Simulation summary

Q: What does HSE06 on r2SCAN geometries give for an O atom (bonded to 2 Ga and 1 Zn; 2.89 Å from the defect) at an O vacancy (charge 0; the missing O was bonded to 2 Ga and 2 Zn; nearest metals Ga at 1.6 Å, Ga at 1.7 Å, Zn at 2.6 Å, Zn at 2.8 Å and Zn at 3.3 Å) in amorphous Ga-Zn oxide (Ga:Zn = 1:2) (remark: such values missed their lab check; a learned potential made the glass; includes a lasting rearrangement of the glass)?
A: The ¹⁷O quadrupolar coupling constant C_Q is 4.70 MHz.

Task: estimate the LAK on r2SCAN geometries result for an O atom (bonded to 2 In and 1 Zn; to 3 In and 1 Zn without the defect; 3.60 Å from the defect) at interstitial H (charge -1; as a hydroxyl; nearest metals Zn at 2.3 Å, In at 2.6 Å, Zn at 2.9 Å, In at 2.9 Å and Ga at 2.9 Å) in low-density a-InGaZnO₄ (ρ = 5.53 g/cm³) (remark: such values missed their lab check; a learned potential made the glass; metals trap two of the electrons, and in HSE06 such forms are almost never as stable as charge +1).
Answer: ¹⁷O quadrupolar coupling constant C_Q 3.90 MHz

Q: What does LAK on r2SCAN geometries give for an O atom (bonded to 2 In, 1 Ga and 1 Zn at 1.84 to 2.44 Å) in amorphous In-Ga-Zn oxide (In:Ga:Zn = 5:1:3) (defect-free, quenched sample 2) (remark: such values missed their lab check; a learned potential made the glass)?
A: The ¹⁷O quadrupolar coupling constant C_Q is -3.76 MHz.

Task: estimate the HSE06 on r2SCAN geometries result for an O atom (bonded to 3 In at 2.08 to 2.20 Å) (the lower in coupling of 2 such) in amorphous In2O3 (defect-free, quenched sample 1) (remark: such values missed their lab check; a learned potential made the glass).
Answer: ¹⁷O quadrupolar coupling constant C_Q 3.06 MHz

Task: estimate the LAK on r2SCAN geometries result for an O atom (bonded to 2 In, 1 Ga and 1 Zn at 1.88 to 2.34 Å) in amorphous indium gallium zinc oxide with an atomic ratio of In:Ga:Zn = 2:1:2 (melt-quench model no. 2, without defects) (remark: such values missed their lab check; a learned potential made the glass).
Answer: ¹⁷O quadrupolar coupling constant C_Q 1.62 MHz

Task: estimate the r2SCAN result for an O atom (bonded to 3 Ga; 2.97 Å from the defect) at interstitial H (charge -1; as a hydroxyl; nearest metals Ga at 2.5 Å, In at 2.5 Å, Ga at 2.6 Å, Ga at 3.0 Å and Ga at 3.0 Å) in amorphous indium gallium zinc oxide with an atomic ratio of In:Ga:Zn = 2:3:1 (remark: such values missed their lab check; a learned potential made the glass; it may ionize in a larger cell; metals trap two of the electrons, and in HSE06 such forms are almost never as stable as charge +1).
Answer: ¹⁷O quadrupolar coupling constant C_Q 6.08 MHz and η (EFG) 0.25

Q: What does r2SCAN give for an O atom (bonded to 4 In; 3.19 Å from the defect) at an O vacancy holding one H (charge +1; as H on metal; the missing O was bonded to 1 In, 2 Ga and 1 Zn; nearest metals Ga at 1.8 Å, In at 2.0 Å, Ga at 2.5 Å, Zn at 2.6 Å and Ga at 3.7 Å) in amorphous In-Ga-Zn oxide (In:Ga:Zn = 1:2:1) (remark: such values missed their lab check; a learned potential made the glass)?
A: The ¹⁷O quadrupolar coupling constant C_Q is 1.70 MHz and the η (EFG) is 0.60.

Q: What does r2SCAN give for an O atom (bonded to 2 In and 2 Zn; 3.62 Å from the defect) at interstitial H (charge +1; as a hydroxyl; nearest metals Zn at 2.6 Å, Ga at 2.7 Å, Zn at 2.8 Å, Zn at 2.8 Å and In at 2.9 Å) in amorphous indium gallium zinc oxide with an atomic ratio of In:Ga:Zn = 5:1:6 (remark: such values missed their lab check; a learned potential made the glass)?
A: The ¹⁷O quadrupolar coupling constant C_Q is -2.47 MHz and the η (EFG) is 0.79.

Task: estimate the LAK on r2SCAN geometries result for an O atom (bonded to 2 In and 2 Zn; to 2 In and 1 Zn without the defect; 2.70 Å from the defect) at interstitial H (charge -1; as H on metal; nearest metals Zn at 1.8 Å, In at 1.9 Å, Zn at 2.0 Å, Zn at 3.0 Å and In at 3.1 Å) in amorphous In-Zn mixed oxide with a molar In-to-Zn ratio of 1:1 (remark: such values missed their lab check; a learned potential made the glass; it may ionize in a larger cell; usually not the lowest form at this charge).
Answer: ¹⁷O quadrupolar coupling constant C_Q -3.90 MHz

Q: What does HSE06 on r2SCAN geometries give for an O atom (bonded to 1 In, 1 Ga and 2 Zn at 1.91 to 2.23 Å) in amorphous indium gallium zinc oxide with an atomic ratio of In:Ga:Zn = 1:3:2 (melt-quench model no. 5, without defects) (remark: such values missed their lab check; a learned potential made the glass)?
A: The ¹⁷O quadrupolar coupling constant C_Q is 3.19 MHz.

Task: estimate the r2SCAN result for an O atom (bonded to 2 In, 1 Ga and 1 Zn; to 1 In, 1 Ga and 2 Zn without the defect; 2.93 Å from the defect) at an O vacancy (charge 0; the missing O was bonded to 2 In and 1 Ga; nearest metals In at 1.5 Å, In at 1.6 Å, Ga at 2.9 Å, Ga at 3.1 Å and In at 3.4 Å) in amorphous indium gallium zinc oxide with an atomic ratio of In:Ga:Zn = 3:1:2 (remark: such values missed their lab check; a learned potential made the glass; it may ionize in a larger cell; includes a lasting rearrangement of the glass).
Answer: ¹⁷O quadrupolar coupling constant C_Q -2.10 MHz and η (EFG) 0.29

Q: What does LAK on r2SCAN geometries give for an O atom (bonded to 2 In and 1 Ga; 3.83 Å from the defect) at interstitial H (charge +1; as a hydroxyl; nearest metals Ga at 2.3 Å, In at 2.6 Å, In at 2.8 Å, In at 3.0 Å and In at 3.0 Å) in amorphous In-Ga oxide (In:Ga = 3:1) (remark: such values missed their lab check; a learned potential made the glass)?
A: The ¹⁷O quadrupolar coupling constant C_Q is 4.84 MHz.

Task: estimate the r2SCAN result for an O atom (bonded to 3 In; to 4 In without the defect; 3.17 Å from the defect) at an O vacancy (charge 0; the missing O was bonded to 3 In; nearest metals In at 1.8 Å, In at 2.3 Å, In at 2.3 Å, In at 3.1 Å and In at 3.6 Å) in amorphous In-Ga-Zn oxide (In:Ga:Zn = 10:1:1) (remark: such values missed their lab check; a learned potential made the glass; it may ionize in a larger cell).
Answer: ¹⁷O quadrupolar coupling constant C_Q 2.51 MHz and η (EFG) 0.86

Task: estimate the r2SCAN result for an O atom (bonded to 4 Zn at 1.95 to 2.09 Å) in amorphous Ga-Zn mixed oxide with a molar Ga-to-Zn ratio of 1:5 (melt-quench model no. 2, without defects) (remark: such values missed their lab check; a learned potential made the glass; the sign means little, as η is near 1).
Answer: ¹⁷O quadrupolar coupling constant C_Q -2.01 MHz and η (EFG) 0.98

Q: What does LAK on r2SCAN geometries give for an O atom (of a hydroxyl; neighbours Ga at 1.83 Å (which has 4 O), Zn at 2.03 Å (4 O); H at 0.997 Å; 1.0 Å from the defect) at interstitial H (charge -1; as a hydroxyl; nearest metals Zn at 2.3 Å, Ga at 2.3 Å, Ga at 2.5 Å, Ga at 3.2 Å and Zn at 3.3 Å) in amorphous Ga-Zn mixed oxide with a molar Ga-to-Zn ratio of 1:1 (remark: such values missed their lab check; a learned potential made the glass; it may ionize in a larger cell; metals trap two of the electrons, and in HSE06 such forms are almost never as stable as charge +1; includes a lasting rearrangement of the glass)?
A: The ¹⁷O quadrupolar coupling constant C_Q is 6.60 MHz and the η (EFG) is 0.48.

Task: estimate the LAK on r2SCAN geometries result for an O atom (bonded to 2 In and 2 Ga; 3.60 Å from the defect) at interstitial H (charge +1; as a hydroxyl; nearest metals In at 2.4 Å, In at 2.6 Å, In at 2.7 Å, Zn at 2.7 Å and In at 3.1 Å) in amorphous In-Ga-Zn oxide (In:Ga:Zn = 4:1:1) (remark: such values missed their lab check; a learned potential made the glass).
Answer: ¹⁷O quadrupolar coupling constant C_Q 3.91 MHz